Simulation summary

PBE+D3(BJ) run on W2MoReSe8 [No. 6] finished: mean density of states in a window of roughly ±0.4 eV centred on E_F = 0.317 states/eV per atom
HSE06 run on delafossite CuAlO2 [No. 166] finished: calculated band gap = 3.34 eV